Calculated properties

InCrCl₆ (No. 5)
functional: r²SCAN, with HSE06's ε∞
static k value: 5.3

Zn₂GeSiP₄ (No. 82)
functional: r²SCANh
static k value: 11.1

Na2Zn2Si2O7 (Ama2)
functional: r²SCANh
static k value: 6.8

CaNd₂ZrN₄ (No. 42)
functional: DFT-r2SCAN
static k value: 34.0

PbSb2O6-type calcium metaantimonate
functional: r²SCANh
static k value: 8.6

CuMg₂InS₄ (No. 121)
functional: HSEsol
static k value: 7.4

Na₃Co₂AlO₆ (No. 12)
functional: r²SCAN+U
static k value: 7.8

Ba₄Lu₆O₁₃ (No. 45)
functional: DFT-r2SCAN
static k value: 17.1

Ga₇BN₈ (No. 8)
functional: DFT-r2SCAN
static k value: 10.5

RaTi6O13 (P-1)
functional: r²SCANh
static k value: 43.7

Bi₁₄MoO₂₄ (No. 1)
functional: r²SCANh
static k value: 23.4

Ca₂Ti₃O₈ (No. 12)
functional: DFT-r2SCAN
static k value: 44.8

chalcopyrite silver gallium telluride
functional: r²SCANh
static k value: 11.1
lab value: static permittivity = 15 (in the basal plane, 300 K)

Ca₃VO₆ (No. 36)
functional: r²SCAN, with HSE06's ε∞
static k value: 11.6

YAgF₄ (No. 123)
functional: PBE0
static k value: 9.3

Mg₂NiWO₆ (No. 146)
functional: r²SCAN+U+rVV10, with HSE06's ε∞
static k value: 16.0

Li₂Mg₃Si₂ (No. 160)
functional: r²SCANh
static k value: 22.3

Pr₂SiO₄(CN₂) (No. 2)
functional: r²SCANh
static k value: 11.6

Tm₂Te₄O₁₁ (No. 15)
functional: r²SCANh
static k value: 21.8

YAM (Y₄Al₂O₉) (No. 14)
functional: r²SCAN0
static k value: 12.6

MgBe2N2 (P-3m1)
functional: r²SCANh
static k value: 11.3

MgCdSe2 (P-4m2)
functional: r²SCANh
static k value: 7.9

Zn₃BeTe₄ (No. 215)
functional: r²SCAN0
static k value: 9.2

TiGe₂O₆ (No. 136)
functional: r²SCANh
static k value: 23.6

AlGeSe₃ (No. 162)
functional: r²SCAN+D4
static k value: 11.5

InPS₄ (No. 82)
functional: B3LYP
static k value: 7.9

AgMgGaSe₃ (No. 8)
functional: r²SCAN+rVV10
static k value: 8.9

Sr₆CdSn(BO₃)₆ (No. 148)
functional: r²SCANh
static k value: 10.6

α-nickel molybdate
functional: r²SCAN+U, with HSE06's ε∞
static k value: 9.6

Tl₂CdGeTe₄ (No. 121)
functional: DFT-HSE06
static k value: 29.5

SmInS₃ (No. 62)
functional: r²SCAN+rVV10
static k value: 24.2

Sr₆ScGa(BO₃)₆ (No. 148)
functional: r²SCANh
static k value: 10.1